First-principles data

HISS run on Y2ZnGa3Al4 (#115) finished: volume = 18.9 Å3/atom
PET-MAD-S 1.6 (machine-learned potential) run on BeZn3Se2STe (#8) finished: volume = 21.8 Å3/atom
DFT (PBEsol) run on B4PAs2Sb (#25), -0.5% biaxial strain in the (100) plane finished: volume = 14.0 Å3/atom
DFT-LDA run on Cs2Sn2Br3Cl2I (#38) finished: volume = 36.6 Å3/atom